{"compound": "CsKPdH2", "space_group": "I4mm, tetragonal", "method": "DFT-r2SCAN", "atomic volume [Å3/atom]": 24.7}
{"compound": "HfS2", "space_group": "R-3m", "system": "-1% uniaxial strain along [0001]", "method": "r²SCAN+D3(BJ)", "atomic volume [Å3/atom]": 22.5}
{"compound": "LaAgSb", "space_group": "P-6m2, hexagonal", "method": "PET-MAD-S 1.6 (machine-learned potential)", "ΔH_f [eV per atom]": -0.83}
{"compound": "In3P2N", "space_group": "Imm2", "method": "DFT-PBEsol", "remark": "without LO-TO splitting", "highest optical phonon frequency at Γ [cm-1]": 504}